formula	space group	system	functional	result
Hf2ZrNbO8	Pmm2	+0.8% biaxial strain in the (001) plane	GGA-PBEsol	d_max from Nb to its first coordination shell 2.044 Å; ε_⊥ (normal to the (001) plane) -0.371 %
Ba2CuS3	#174	at 3 GPa	GGA-PBEsol	net spin moment 0.00 μB/atom
ordered Sn0.5Ge0.5	#186	-	PET-MAD-S 1.6 (machine-learned potential)	cell volume per atom 29.1 A^3/atom
NaTlCrO3	Pna21	-	PBE+U	lattice constant a 7.395 Å; lattice parameter b 10.95 Å; c-axis lattice parameter 4.733 Å